We ran GGA-PBEsol on NaAgCl2 (R3m) and found that its volume is 27.1 Å³ per atom.

When cubic PdSe2 ((001) biaxial strain, ε = +1.5%) is calculated with vdW-DF-cx, the density of states within about 0.4 eV of the Fermi level is 0.564 states/eV per atom.